tetragonal Fr2TlF4 (francium thallium fluoride) in I4/mmm was studied in r2SCAN, where its states at the Fermi level equals 0.16 per eV per atom.
Within r2SCAN, hexagonal intermetallic CaCu4Al6 in P-6m2 is found to have a states at the Fermi level of 0.27 per eV per atom.
rhombohedral Ti3TaTe8 (titanium tantalum telluride) in R-3m was studied in r²SCAN+rVV10, where its states at the Fermi level equals 0.42 per eV per atom.
tetragonal intermetallic Y2Cu4Zn3Al in P-4m2 was studied in r2SCAN, where its states at the Fermi level equals 0.52 per eV per atom.
Within r2SCAN, CaIrAs in I41md is found to have a states at the Fermi level of 0.44 per eV per atom.
Within r2SCAN, orthorhombic intermetallic MnNi5Pt2 in Pbam is found to have a states at the Fermi level of 0.75 per eV per atom.
Within r2SCAN, rhombohedral intermetallic SrRhCuZn in R3m is found to have a states at the Fermi level of 0.37 per eV per atom.
hexagonal silver orthoborate (Ag3BO3) in P63/mmc was studied in r²SCAN+rVV10, where its states at the Fermi level equals 0.090 per eV per atom.
Within r2SCAN, trigonal Th2CmO6 in P-3m1 is found to have a states at the Fermi level of 0.19 per eV per atom.
rhombohedral La2AsTe in R-3m was studied in r²SCAN+rVV10, where its states at the Fermi level equals 0.44 per eV per atom.
SrMg2Cu4 in I4/mcm was studied in r2SCAN, where its states at the Fermi level equals 0.44 per eV per atom.
monoclinic intermetallic MgPdSn2 in P21/m was studied in r2SCAN, where its states at the Fermi level equals 0.31 per eV per atom.